First-principles data

crystal; case; method; remark; result
the reaction CHCHCC(O)CH2CH2CC* → CCHCC(O)CH2CH2CC* + H* on Ir(100); -; rev-vdW-DF2; -; "breaking C-H bond distance at the TS 1.43 Å; TS imaginary mode frequency with a frozen slab (absolute value) 749 cm^-1; net Bader charge on the adsorbate in the activated complex -1.20 e; zero-point vibrational energy correction to the forward reaction barrier -0.18 eV"
elementary step CH4* → CH3* + H* at the Al/Ru-terminated (110) surface of RuAl; -; rev-vdW-DF2; -; "breaking C-H bond distance at the TS 1.55 Å; TS imaginary mode frequency with a frozen slab (absolute value) 971 cm^-1; net Bader charge on the adsorbate in the activated complex -0.18 e; zero-point vibrational energy correction to the forward reaction barrier -0.12 eV"
reaction Rh(EtCp)(cod)* + O* → Rh(cyclo[CH2CH2CHCHCH2CHCHCH])(EtCp)* + OH* on Rh(100); cod: 1,5-cyclooctadiene; rev-vdW-DF2; a lower path, on which other bonds change too, may exist; "breaking C-H bond distance at the TS 1.53 Å; forming H-O bond distance at the TS 1.13 Å; TS imaginary mode frequency with a frozen slab (absolute value) 983 cm^-1; net Bader charge on the adsorbate in the activated complex -0.57 e; zero-point vibrational energy correction to the forward reaction barrier -0.17 eV"
surface reaction CH3CH2I_ads → CH3CHI_ads + H_ads on Mo(110) with 10.7 × 10¹⁴ cm⁻² of preadsorbed O; 1.12 nm² cell; rev-vdW-DF2; "the layer has a lower arrangement that the search missed; the layer rearranges into a higher form than its reference, and a lower one may exist; further bonds break past the saddle"; "breaking C-H bond distance at the TS 1.53 Å; TS imaginary mode frequency with a frozen slab (absolute value) 886 cm^-1; net Bader charge on the adsorbate in the activated complex -0.16 e; zero-point vibrational energy correction to the forward reaction barrier -0.17 eV"
C2H5(ads) → C2H4(ads) + H(ads) on Si-terminated Mo5Si3(110); -; rev-vdW-DF2; -; "breaking C-H bond distance at the TS 1.56 Å; TS imaginary mode frequency with a frozen slab (absolute value) 934 cm^-1; net Bader charge on the adsorbate in the activated complex -0.88 e; zero-point vibrational energy correction to the forward reaction barrier -0.17 eV"
reaction ScCp3* → Sc(cyclo[CCHCHCHCH])Cp2* + H* on Al/Sc-terminated Al3Sc(111) precovered with 6.9 CH3 per nm²; 2.03 nm² cell; rev-vdW-DF2; "the surface itself rearranges; the layer rearranges into a higher form than its reference, and a lower one may exist"; "breaking C-H bond distance at the TS 1.57 Å; TS imaginary mode frequency with a frozen slab (absolute value) 1060 cm^-1; net Bader charge on the adsorbate in the activated complex -0.84 e; zero-point vibrational energy correction to the forward reaction barrier -0.17 eV"
H-transfer step from adsorbed CH3CHNH to the Pt(111) surface, CH3CHNH* → CH3CNH* + H*; -; rev-vdW-DF2; -; "breaking C-H bond distance at the TS 1.35 Å; TS imaginary mode frequency with a frozen slab (absolute value) 766 cm^-1; net Bader charge on the adsorbate in the activated complex 0.03 e; zero-point vibrational energy correction to the forward reaction barrier -0.19 eV"
cyclo[C(CHCH2)CCHCHCH]* → cyclo[C(CHCH2)CCCHCH]* + H* on the Al-terminated (100) surface of NiAl; -; rev-vdW-DF2; -; "breaking C-H bond distance at the TS 1.71 Å; TS imaginary mode frequency with a frozen slab (absolute value) 1124 cm^-1; net Bader charge on the adsorbate in the activated complex -3.52 e; zero-point vibrational energy correction to the forward reaction barrier -0.19 eV"
reaction Ru(cymene)(tmm)* → Ru(cyclo[C(CH(CH3)2)CHCHC(CH2)CHCH])(tmm)* + H* on Ru(0001) precovered with 7.5 NH per nm²; 1.59 nm² cell, cymene: p-cymene, tmm: trimethylenemethane; rev-vdW-DF2; the layer has a lower arrangement that the search missed; "breaking C-H bond distance at the TS 1.41 Å; TS imaginary mode frequency with a frozen slab (absolute value) 810 cm^-1; net Bader charge on the adsorbate in the activated complex -0.27 e; zero-point vibrational energy correction to the forward reaction barrier -0.21 eV"
reaction Ni(tmeda)(C2H5)Cl* → Ni(tmeda)(C2H4)Cl* + H* on Al-terminated Ni2Al3(10-11); tmeda: tetramethylethylenediamine; rev-vdW-DF2; further bonds break past the saddle; "breaking C-H bond distance at the TS 1.55 Å; TS imaginary mode frequency with a frozen slab (absolute value) 1278 cm^-1; net Bader charge on the adsorbate in the activated complex -3.05 e; zero-point vibrational energy correction to the forward reaction barrier -0.18 eV"
the reaction CCH2NH2* → CCHNH2* + H* on Co/Si-terminated CoSi2(110); -; rev-vdW-DF2; -; "breaking C-H bond distance at the TS 1.64 Å; TS imaginary mode frequency with a frozen slab (absolute value) 700 cm^-1; net Bader charge on the adsorbate in the activated complex -1.42 e; zero-point vibrational energy correction to the forward reaction barrier -0.18 eV"
Ni(CH2CHCH2)2* → Ni(CH2CHCH2)(CH2CHCH)* + H* on the Si-terminated NiSi2(111) surface with 5.2 CH3/nm² preadsorbed; 1.15 nm² cell; rev-vdW-DF2; -; "breaking C-H bond distance at the TS 1.56 Å; TS imaginary mode frequency with a frozen slab (absolute value) 703 cm^-1; net Bader charge on the adsorbate in the activated complex -1.77 e; zero-point vibrational energy correction to the forward reaction barrier -0.21 eV"
reaction Ti(N(CH3)2)3(Cp)* → Ti(cyclo[CCHCHCHCH])(N(CH3)2)3* + H* on Si-terminated C54-TiSi2(111) precovered with 4.4 I per nm²; 1.82 nm² cell; rev-vdW-DF2; the layer rearranges into a higher form than its reference, and a lower one may exist; "breaking C-H bond distance at the TS 1.52 Å; TS imaginary mode frequency with a frozen slab (absolute value) 1036 cm^-1; net Bader charge on the adsorbate in the activated complex -0.61 e; zero-point vibrational energy correction to the forward reaction barrier -0.11 eV"
Ti(CH3)Cl3* → Ti(CH2)Cl3* + H* on the Al-terminated Al3Ti(110) surface with 3.6 CH3CH(CH2)CH3/nm² preadsorbed; 1.4 nm² cell; rev-vdW-DF2; a lower path may have been missed; "breaking C-H bond distance at the TS 1.67 Å; TS imaginary mode frequency with a frozen slab (absolute value) 1207 cm^-1; net Bader charge on the adsorbate in the activated complex -1.16 e; zero-point vibrational energy correction to the forward reaction barrier -0.20 eV"
reaction Co(acac)2* → Co(CH3C(O)CHC(CH2)O)(acac)* + H* on Co/Si-terminated CoSi(100) precovered with 2.6 N(CH3)2 per nm²; 1.56 nm² cell, acac: acetylacetonate; rev-vdW-DF2; -; "breaking C-H bond distance at the TS 1.52 Å; TS imaginary mode frequency with a frozen slab (absolute value) 794 cm^-1; net Bader charge on the adsorbate in the activated complex -0.59 e; zero-point vibrational energy correction to the forward reaction barrier -0.07 eV"
the reaction C2H6* → C2H5* + H* on Al/Cu-terminated η2-CuAl(001) (axes b < c < a); -; rev-vdW-DF2; -; "breaking C-H bond distance at the TS 1.58 Å; TS imaginary mode frequency with a frozen slab (absolute value) 1170 cm^-1; net Bader charge on the adsorbate in the activated complex -0.58 e; zero-point vibrational energy correction to the forward reaction barrier -0.17 eV"